Computed values

## a free-standing (001) film of 6 cation layers cut from monoclinic (P21/c) Hf0.5Zr0.5O2, Hf and Zr in alternate planes, 2×1 cell, bare, doped with 2 Sc for Hf and 1 O vacancy per 53 Å² cell, dopants in the middle layers
r2SCAN on r2SCAN+rVV10 geometries results
remark: not checked against measurements
solution energy of Sc taking up bixbyite Sc<sub>2</sub>O<sub>3</sub> and giving off monoclinic HfO<sub>2</sub>: 0.652 eV per Sc